{"compound": "Br1 Cl3 Cs2 I2 Pb2", "space_group": "#38", "system": "sheared by +1.8% between the [100] and [001] axes", "method": "DFT-HSE06", "computed smallest direct gap [eV]": 2.385, "energy relative to the unstrained cell [meV/atom]": 0.201, "shear stress [GPa]": 0.089}
{"compound": "MgLaCuP2 (magnesium lanthanum copper phosphide)", "space_group": "#156", "system": "(11-20) biaxial strain, ε = -0.8%", "method": "DFT-HSE06", "computed smallest direct gap [eV]": 1.858, "energy relative to the unstrained cell [meV/atom]": 1.387, "mean in-plane stress, positive in tension [GPa]": -1.355}
{"compound": "BeHgZn3S5", "space_group": "R3m", "method": "DFT-HSE06", "computed smallest direct gap [eV]": 2.030, "hole mass (harmonic mean over directions) [m_e]": 0.594}
{"compound": "rock-salt BaTe", "space_group": "Fm-3m", "method": "DFT-HSE06", "computed smallest direct gap [eV]": 2.761}
{"compound": "KInTe2 (potassium indium telluride)", "space_group": "#119", "method": "DFT-r2SCAN", "computed smallest direct gap [eV]": 1.215}
{"compound": "CrVCoSi (chromium vanadium cobalt silicide)", "space_group": "#216", "method": "DFT-r2SCAN", "remark": "doubtful: the gap is so narrow that the bands may be crossed or inverted", "computed smallest direct gap [eV]": 0.272}
{"compound": "TiSnS4 (titanium tin sulfide)", "space_group": "#82", "method": "DFT (LDA)", "computed smallest direct gap [eV]": 1.108}
{"compound": "ZrAuGa", "space_group": "F-43m", "method": "DFT-HSE06", "computed smallest direct gap [eV]": 1.014}
{"compound": "CaO2", "space_group": "Cmcm", "method": "HISS", "computed smallest direct gap [eV]": 6.204}
{"compound": "Be7 Cd1 S5 Se3", "space_group": "#156", "system": "ε_biax = +1.5% in the (0001) plane, all other strains zero", "method": "DFT-HSE06", "computed smallest direct gap [eV]": 3.121}
{"compound": "Br1 Cl3 Se2 Sr4", "space_group": "#8", "method": "DFT-HSE06", "computed smallest direct gap [eV]": 4.483}
{"compound": "tetragonal zircon BiVO4", "space_group": "I41/amd", "system": "+0.75% biaxial strain in the (001) plane", "method": "HISS", "computed smallest direct gap [eV]": 4.464, "energy relative to the unstrained cell [meV/atom]": 0.984, "mean in-plane stress, positive in tension [GPa]": 1.465}